Computed values

| Formula | Case | Method | Maximum attractive force on the departing F atom [eV/Å] | Fluorine height increase Δh at peak force [Å] | Ejection angle from the surface normal as the F clears the surface [°] | Lateral kinetic energy of the F atom as it clears the surface [eV] | Ek(slab) when the F gets clear of the surface [eV] | Largest substrate-atom displacement u_max at the instant the emitted F gets clear [Å] |
|---|---|---|---|---|---|---|---|---|
| bare p(2×2) buckled-dimer (100) surface of germanium modified by adding 4.7 HF per square nanometer | recoil ejection of F from the surface, kick along the outward normal to the F atom, which has 1 F-Ge bond to the surface and is outermost, 1.28 nm² cell at 0 K, one trajectory after a recoil of 5.554 eV | r2SCAN molecular dynamics | 3.45 | 0.45 | 4 | 0.00 | 0.15 | 0.32 |